DFT (PBEsol) run on amorphous SiO2 with 4.1 OH per nm², band of the wag of CH2 bonded to C and N (mixed with the umbrella of CH3 bonded to C; twist of CH2 bonded to C and N; one mode per cell) at the reacting site after the step O-H* + (O)2Hf(NEtMe)2* → (O)3Hf(NEtMe)* + HNEtMe (earlier: Hf(NEtMe)4 binds at O-H and loses NEtMe as HNEtMe, then the grafted group loses NEtMe as HNEtMe to another O-H), 1.5 nm² cell (remark: such values missed their lab check in r2SCAN+rVV10; one small patch, and a learned potential made the glass; the product may have lower forms) finished: harmonic vibrational wavenumber ν̃ = 1318 cm^-1
DFT (PBEsol) run on β-Si₃N₄(101̄0) with 4.5 NH₂/nm² and 4.5 NH/nm², band of the Si-N stretch of NH bonded to Hf and Si (mixed with the Si-N stretch of NH2 bonded to Si; one mode per cell) at the reacting site after the step N-H* + HfCl4 → N-HfCl3* + HCl, 1.3 nm² cell (remark: such values missed their lab check in r2SCAN+rVV10; the product may have lower forms) finished: harmonic vibrational wavenumber ν̃ = 868 cm^-1
DFT (PBEsol) run on a-InGaZnO₄ terminated by OH at an areal density of 6.9 nm⁻², band of the bend of OH bonded to Ga (the lower in wavenumber of 2 such; one mode per cell) at the reacting site before the step O-H* + MoO2Cl2 → O-MoO2Cl* + HCl, 1.2 nm² cell (remark: such values missed their lab check in r2SCAN+rVV10; one small patch, and a learned potential made the glass) finished: harmonic vibrational wavenumber ν̃ = 813 cm^-1
DFT (r2SCAN) run on bixbyite In₂O₃, O–Mo defect pair (Oᵢ–Mo_In), charge 0, C1 symmetry, local vibrational mode: the 2nd highest of 6 (remark: its lab check passed, but had no case like this) finished: ω_harm = 713 cm^-1, ¹⁸O-labelled mode wavenumber in the harmonic approximation (label replacing the ¹⁶O of the defect) = 707 cm^-1, harmonic LVM frequency (¹⁸O instead of ¹⁶O on one atom 2.39 Å away from the defect oxygen) = 699 cm^-1
r²SCAN+rVV10 run on GaN(10-10), with one NH2 on each top Ga and one H on each top N, band of the N-H stretch of weakly hydrogen-bonded NH bonded to three Ga (one mode per cell) at the reacting site after the step N-H* + SiMe3(NMe2) → N-SiMe3* + HNMe2, 1.0 nm² cell (remark: the product may have lower forms) finished: harmonic vibrational wavenumber ν̃ = 3399 cm^-1, harmonic frequency with H replaced by D = 2483 cm^-1
r²SCAN+rVV10 run on AlN(101̄0) surface with each top-layer Al capped by one NH₂ and each top-layer N by one H, band of the rock of CH3 bonded to N (the 2nd highest in wavenumber of 3 such; 3 modes per cell) at the reacting site after the step N-H* + Hf(NMe2)4 → N-Hf(NMe2)3* + HNMe2, 0.9 nm² cell (remark: noisy force constants; the product may have lower forms) finished: intensity-weighted harmonic frequency ΣI_iω_i/ΣI_i = 1156 cm^-1, harmonic frequency with H replaced by D = 922 cm^-1
rev-vdW-DF2 run on hydroxylated α-Al2O3(1-102), with 4.1 terminal OH and 4.1 bridging OH per nm², band of the rock of CH3 bonded to Si (mixed with the antisymmetric Si-C stretch of CH3 bonded to Si; the 2nd highest in wavenumber of 3 such; 2 modes per cell) at the reacting site after the step O-H* + SiMe3(NMe2) → O-SiMe3* + HNMe2, 1.2 nm² cell (remark: such values missed their lab check in r2SCAN+rVV10; the product may have lower forms) finished: intensity-weighted harmonic frequency ΣI_iω_i/ΣI_i = 741 cm^-1
rev-vdW-DF2 run on bare Mo(110), band of the symmetric Si-C stretch of CH3 bonded to Mo and Si (one mode per cell) at the reacting site after the step SiMe3(NMe2) → SiMe3* + NMe2*, 1.1 nm² cell (remark: such values missed their lab check in r2SCAN+rVV10; the product may have lower forms) finished: harmonic vibrational wavenumber ν̃ = 573 cm^-1
DFT (r2SCAN) run on periclase (MgO), F–B defect pair (FO–BMg), charge +2, Cs symmetry, local vibrational mode: the 3rd highest of 4, mostly of atoms other than the defect's B and F (remark: its lab check passed, but had no case like this) finished: ω_harm = 864 cm^-1, ω_harm (defect B: ¹¹B → ¹⁰B) = 866 cm^-1
r²SCAN+rVV10 run on zinc-blende ZnS(110), with one H2S for each top Zn, a third of them split into SH and H, band of the wag of SH2 bonded to Zn (mixed with the rock of SH2 bonded to Zn; the higher in wavenumber of 2 such; one mode per cell) at the reacting site before the step S-H* + SiMe3(NMe2) → S-SiMe3* + HNMe2, 1.2 nm² cell finished: harmonic vibrational wavenumber ν̃ = 623 cm^-1, harmonic frequency with H replaced by D = 448 cm^-1
r²SCAN+rVV10 run on otherwise H-terminated Si(111), band of the Si-H stretch of SiH bonded to three Si (2 modes per cell) beside the reacting site before the step SiHCl3(g) → SiHCl2* + Cl* (at two neighbouring top atoms (bare Si and bare Si)), 1.2 nm² cell finished: intensity-weighted harmonic frequency ΣI_iω_i/ΣI_i = 2148 cm^-1, ν_anh (Morse estimate) = 2069 cm^-1, harmonic frequency with H replaced by D = 1545 cm^-1
HSE06 at r²SCAN's lattice run on Hf1 O4 Zr1 (Pc, monoclinic), Si on the Hf site (SiHf), polar orthorhombic phase, Hf and Zr in alternate (001) planes, charge -1, C1 symmetry, local vibrational mode: the only one, mainly a stretch of O-Si (remark: its lab check passed, but had no case like this) finished: ω_harm = 845 cm^-1